First-principles data

* H interstitial in amorphous In-Al-O (In:Al = 2:1), charge +1, as a hydroxyl whose O is bonded to In at 2.34 Å, In at 2.37 Å, In at 2.49 Å, with the next O 2.03 Å from H: r2SCAN meta-GGA (remark: a learned potential made the glass; this method's wavenumbers just missed their lab check) harmonic O-H stretching frequency 3641 1/cm, r(O–H) 0.971 Å, Bader charge of the hydrogen atom 0.56 e
* H interstitial in amorphous In-Y-O (In:Y = 5:1), charge +1, as a hydroxyl whose O is bonded to In at 2.19 Å, In at 2.22 Å, In at 2.24 Å, with the next O 1.55 Å from H: r2SCAN meta-GGA (remark: a learned potential made the glass; this method's wavenumbers just missed their lab check) harmonic O-H stretching frequency 2710 1/cm, r(O–H) 1.015 Å, Bader charge of the hydrogen atom 0.61 e